First-principles data

Within HSE06 ΔSCF on r2SCAN geometries, La on Hf's site next to W on Hf's site in monoclinic HfO2 in P21/c (charge +1, atom: O with 1 W at 1.86 Å, 1 Hf at 2.23 Å and 1 La at 2.48 Å, 1.9 Å from the defect) (remark: such values missed their lab check) is found to have an O 1s core-level shift relative to the same site in the perfect crystal of 0.83 eV and an O 1s XPS chemical shift vs. the mean of all oxygen sites in the defect-free crystal of 0.57 eV. Within DD-PBE0 on HSE06 geometries, a silicon-site vacancy next to oxygen-site sulfur in α-quartz silicon dioxide (charge +1, spin 1/2, about C1 symmetry, nucleus: Si with 4 O at 1.59 to 1.64 Å, 2.99 Å from the atom with the most spin) (remark: this charge is never the stable one; the isotropic part lacks core polarization) is found to have a ²⁹Si isotropic hyperfine coupling constant of 17.8 MHz and an anisotropic ²⁹Si hyperfine constant b (A∥ = a + 2b) of -1.49 MHz. Within PBE0-D3(BJ)//ωB97X-D3(BJ), the gas-phase reaction CoCp(CO)2 + Si(OCH3)(OSiH3)3 → Co(CH3O)(CO)2 + Si(OSiH3)3(cyclo[CHCHCHCHCH]) (second reactant: a molecular model of a methoxy group; surface modeled: silica) (remark: not checked against measurements; a lower saddle may exist) is found to have a H(TS) − H(separated reactants) at 298 K for triplet step 2 of 2 of 148.7 kJ/mol.